Calculated properties

## one additional Ni atom in an H-free amorphous SiOC network with 9% C, 0 charge state, average over supercells
r2SCAN meta-GGA results
remark: the glass is a bond-switching model
Ni Bader charge, transition-state configuration of migration: 0.02 e
total magnetic moment at the transition state of migration: 0.0 μB
d$_{min}$(Ni–X), X = any atom, migration saddle point: 1.90 Å
distortion energy of the amorphous matrix at the saddle point for migration: 2.07 eV

## an extra Ni atom in amorphous Ga2O3, charge +2, mean over cells' lowest sites
r2SCAN meta-GGA results
remark: a learned potential made the glass
Bader effective charge of Ni, positive for electron loss: 1.25 e
N↑ − N↓: 2 μB